Computed values

Crystal & Symmetry & Case & experiment & Method & Effective mass of electrons [mₑ] \\
\hline
In$_{2}$ScAlN$_{4}$ & Cm, no. 8 & +2% strain along the [100] axis, no transverse cell relaxation & - & AM05 & 0.19 \\
2H-AlCuO$_{2}$ & P6$_{3}$/mmc, no. 194 & under 3 GPa pressure & - & GGA-PBEsol & 0.67 \\
W3MoSe8 & P-6m2 & -3% biaxial strain in the (0001) plane & - & PBE+D3(BJ) & 0.40 \\
GeSi$_{2}$N$_{4}$ & P2$_{1}$/m, no. 11 & - & - & GLLB-SC & 0.41 \\
Zr$_{2}$PdPtGeSi & Pmm2, no. 25 & - & - & GGA-PBEsol & 0.81 \\
SiO$_{2}$ & Pccn, no. 56 & - & SiO2 (amorphous): electron mass 0.5 m_e (film, tunnelling effective mass, thermally grown thin oxide, Fowler-Nordheim tunnelling) & GGA-PBEsol & 0.51 \\
TiSi$_{2}$O$_{6}$ & C222, no. 21 & (100) biaxial strain, ε = -1.5% & - & GGA-PBEsol & 2.67 \\
ScCsRb$_2$F$_6$ & I4/m & ε$_{biax}$ = +1.2% in the (110) plane & - & LAK & 0.51 \\